ωB97M-V/SMD//B3LYP-D4 predicts that the second reaction intermediate for Si–N bond cleavage by HF in the silicon nitride cluster model Si(OH)3-NHSiF3 in aqueous solution (3 further explicit waters, etchant at 1 mol/L, associative path; at this point: adduct) has a WBI of the Si–N bond to the leaving group of 0.28, a central Si atomic charge (IAO) of 1.93 e, a leaving N atom charge (IAO) of -1.01 e and a Si-F Wiberg bond order (new bond) of 0.55.
ωB97M-V/SMD//B3LYP-D4 gives the third transition state in the aqueous cleavage of the Si-N bond of Si(OSiH3)2(OH)-NHSiH3 (a cluster model of silicon oxynitride) by HF (3 further explicit waters, etchant at 1 mol/L, associative path; at this point: Si-N breaks) a WBI of the Si–N bond to the leaving group of 0.16, a central Si atomic charge (IAO) of 1.95 e and a leaving N atom charge (IAO) of -0.99 e.
ωB97M-V/SMD//B3LYP-D4 gives the second transition state in the aqueous cleavage of the Si-N bond of Si(NHSiH3)2F-NHSiH3 (a cluster model of silicon nitride) by NH2OH (by its O) (3 further explicit waters, etchant at 1 mol/L, associative path; at this point: H transfer) a WBI of the Si–N bond to the leaving group of 0.78, a central Si atomic charge (IAO) of 1.78 e and a leaving N atom charge (IAO) of -1.17 e.
ωB97M-V/SMD//B3LYP-D4 gives the second transition state (TS2) for breaking the Si-N bond of the Si3N4 model cluster Si(NHSiH3)3-NH2 with NH2O⁻(aq) (3 further explicit waters, etchant at 1 mol/L, associative path; at this point: H transfer) a WBI of the Si–N bond to the leaving group of 0.52, a central Si atomic charge (IAO) of 1.69 e and a leaving N atom charge (IAO) of -0.88 e.
ωB97M-V/SMD//B3LYP-D4 gives the third transition state in the aqueous cleavage of the Si-N bond of Si(NH2)2-NH in the ring Si(NH2)2NH(SiH2NH) (a cluster model of silicon nitride) by water (helped by H3PO4) (3 further explicit waters, etchant at 1 mol/L, associative path; at this point: 2 H transfers) a WBI of the Si–N bond to the leaving group of 0.41, a central Si atomic charge (IAO) of 1.76 e and a leaving N atom charge (IAO) of -0.96 e.
ωB97M-V/SMD//B3LYP-D4 predicts that the first intermediate formed when OH⁻ cleaves the Si-N bond of Si(NH2)3-NHSi(OH)3 (a silicon nitride model cluster) in water (3 further explicit waters, etchant at 1 mol/L, associative path; at this point: adduct) has a WBI of the Si–N bond to the leaving group of 0.68, a central Si atomic charge (IAO) of 1.69 e, a leaving N atom charge (IAO) of -1.20 e and a Si-O Wiberg bond order (new bond) of 0.49.
ωB97M-V/SMD//B3LYP-D4 predicts that the second intermediate in the aqueous cleavage of the Si-N bond of Si(NH2)3-NHSiF3 (a cluster model of silicon nitride) by acid hydrolysis with H3O⁺ (3 further explicit waters, etchant at 1 mol/L, associative path; at this point: adduct) has a WBI of the Si–N bond to the leaving group of 0.64, a central Si atomic charge (IAO) of 1.76 e, a leaving N atom charge (IAO) of -1.24 e and a Si-O Wiberg bond order (new bond) of 0.72.
ωB97M-V/SMD//B3LYP-D4 gives the first intermediate in the aqueous cleavage of the Si-N bond of Si(OSiH3)2(NH2)-NHSiH3 (a cluster model of silicon oxynitride) by OH⁻ (3 further explicit waters, etchant at 1 mol/L, associative path; at this point: adduct) a WBI of the Si–N bond to the leaving group of 0.74, a central Si atomic charge (IAO) of 1.76 e and a leaving N atom charge (IAO) of -1.17 e.